Q: What does r2SCAN meta-GGA give for TaNSe [Pmmn]?
A: The formation energy is -1.08 eV per atom.

Task: estimate the r2SCAN+rVV10 result for ReTc5Sn2As12 [P-42m].
Answer: density 8.77 g/cm³, energy above competing phases 18 meV/atom and cohesive energy 4.50 eV/atom

Task: estimate the r2SCAN meta-GGA result for TiRe<sub>2</sub> [P-3m1].
Answer: spin polarisation of the current, negative for the minority spin 0.0 %, lowest plasma frequency of any direction 6.46 eV, highest plasma frequency of any direction 6.91 eV, mean product of resistivity and mean free path 8.0 10⁻¹⁶ Ω m², resistivity times mean free path, along the best axis 7.6 10⁻¹⁶ Ω m² and resistivity times mean free path, along the worst axis 8.2 10⁻¹⁶ Ω m²

Task: estimate the r2SCAN, from the optical spectrum result for Pd3PtIn4 [Im-3m].
Answer: plasma energy of the free electrons 7.37 eV

Q: What does an optimally tuned hybrid with spin-orbit coupling give for YGaGeO<sub>5</sub> [Pbam]?
A: The calculated band gap is 6.26 eV.

Task: estimate the r2SCAN+rVV10 result for K<sub>2</sub>SrBe<sub>2</sub>F<sub>8</sub> [R-3m].
Answer: formation energy -3.64 eV per atom

Q: What does r2SCAN+rVV10 give for CaMgBiAs [I4/mmm]?
A: The ratio of the second-greatest to the greatest of the three principal plasma energies is 1.

Task: estimate the PBEsol, harmonic result for ScAuGe [P63mc] (element: Au).
Answer: root-mean-square displacement of Au along one axis at 298 K by PBEsol 0.089 Å